| Formula | Space group | System | Functional | Remark | Surface energy γ [J/m²] | expt. |
|---|---|---|---|---|---|---|
| (101)-oriented α″-Fe8N surface | - | 8.3 Å thick film | MEAM (force field) | - | 2.0 | - |
| Nb2W3Mo6 | C2/m | (100) surface, 14.2 Å film | r2SCAN | - | 3.2 | - |
| (010)-oriented CdZn3Se2Te2 surface | Cm, No. 8 | 10.5 Å thick film | r2SCAN+D3(BJ) | - | 0.4 | - |
| La5RuSn2 | Pbam | (010) surface, 12.5 Å film | r2SCAN+D3(BJ)+SOC | doubtful: it includes the strain energy of another functional's geometry | 1.0 | - |
| (010)-oriented K2HOBr surface | P21/m, No. 11 | 6.3 Å thick film | HISS | doubtful: it includes the strain energy of another functional's geometry | 0.3 | - |
| BaCuCrTe3 | P21/m | (010) surface, 6.3 Å film | PBEsol | - | 0.6 | - |
| (100)-oriented Ti2Al3 surface | I4/mmm, No. 139 | 8.3 Å thick film | PET-OMAD-S (machine-learned potential) | - | 1.7 | - |
| (010)-oriented NbNiGe surface | Pnma, No. 62 | 7.5 Å thick film | r2SCAN | - | 2.4 | - |
| (100)-oriented In3Al2AsSb4 surface | C2, No. 5 | 5.0 Å thick film | LDA | doubtful: it includes the strain energy of another functional's geometry | 0.9 | - |
| CoAgAl2 | P-3m1 | (10-10) surface, 9.8 Å film | EAM (force field) | - | 1.1 | - |
| (111)-oriented fluorite PaO2 surface | - | 12.5 Å thick film | r2SCAN | - | 1.1 | - |
| (100)-oriented Fr2NbSeBr5 surface | I4mm, No. 107 | 15.1 Å thick film | r2SCAN | - | 0.1 | - |
| (311)-oriented fcc Ni surface | - | 11.5 Å thick film | LDA | doubtful: it includes the strain energy of another functional's geometry | 3.0 | Ni (Fm-3m): mean surface energy 1.9 J/m² (at high temperature, weighted wire creep) |
| (100)-oriented Ta5Mo surface | C2/m, No. 12 | 4.9 Å thick film | HSE12 | doubtful: it includes the strain energy of another functional's geometry | 2.8 | - |
| Zr4Ag | I4/m | (101) surface, 7.1 Å film | r2SCAN | doubtful: it includes the strain energy of another functional's geometry | 1.8 | - |
| WTi3C4 | I4/mmm | (100) surface, 10.7 Å film | HSE06 | doubtful: it includes the strain energy of another functional's geometry | 1.7 | - |
| (100)-oriented TiV2N surface | P4/nmm, No. 129 | 6.0 Å thick film | PET-MAD-S 1.6 (machine-learned potential) | - | 3.0 | - |
| (11-20)-oriented RhAl3 surface | P63/mmc, No. 194 | 6.4 Å thick film | r2SCAN | - | 1.4 | - |
| (100)-oriented In2BiO5 surface | C2/c, No. 15 | 10.3 Å thick film | PBEsol | doubtful: the cells may differ in a second way, such as a distortion that only some of them made, so their differences needn't come from the stated change | 1.1 | - |
| Ti2NbAl3 | P-3m1 | (11-20) surface, 9.0 Å film | optB88-vdW | doubtful: it includes the strain energy of another functional's geometry | 1.7 | - |
| CsOsNO3 | Pnma | (010) surface, 3.6 Å film | HSE06 | - | 0.1 | - |
| (10-11)-oriented LaAl2C2 surface | P-3m1, No. 164 | 8.2 Å thick film | MACE-MPA-0 (machine-learned potential) | - | 1.1 | - |
| Hf2Ge | I4/mcm | (100) surface, 13.1 Å film | optPBE-vdW | doubtful: it includes the strain energy of another functional's geometry | 2.5 | - |
| (110)-oriented BaZnIn4 surface | Cmcm, No. 63 | 13.5 Å thick film | HSE12s | doubtful: it includes the strain energy of another functional's geometry | 0.5 | - |
| (001)-oriented IrNiSi surface | P4/nmm, No. 129 | 11.9 Å thick film | TM | doubtful: the cell isn't fully relaxed | 2.7 | - |
| (100)-oriented ordered In0.5Al0.5Sb surface | P-4m2, No. 115 | 15.7 Å thick film | PBEsol | - | 0.5 | - |
| MnGeO3 | C2/c | (001) surface, 5.2 Å film | LDA | not the ground state; doubtful: it includes the strain energy of another functional's geometry | 1.3 | - |
| (110)-oriented Hf3Sb surface | I-4, No. 82 | 15.7 Å thick film | HSE06 | doubtful: it includes the strain energy of another functional's geometry | 1.6 | - |
| Ti3Sn2N5 | C2/m | (100) surface, 10.0 Å film | PBEsol | - | -0.4 | - |
| (100)-oriented PdAu3In2 surface | C2/m, No. 12 | 5.9 Å thick film | HSE06 | doubtful: it includes the strain energy of another functional's geometry | 0.9 | - |
| (100)-oriented CeOsSi3 surface | I4mm, No. 107 | 6.2 Å thick film | mBEEF | doubtful: it includes the strain energy of another functional's geometry | 1.5 | - |
| RbAlO2 | I-42d | (110) surface, 15.8 Å film | PBEsol | - | 1.2 | - |